First-principles data

| compound | space group | method | remark | result |
|---|---|---|---|---|
| La5Pb2Sb | Pbam | r2SCAN+rVV10 | - | modulus of elasticity in shear 23 GPa; Young's modulus E 60 GPa |
| CuCrP2Se6 | C2 | r²SCAN | the magnetic order is undecided | total magnetic moment per atom 0.3 μB per atom |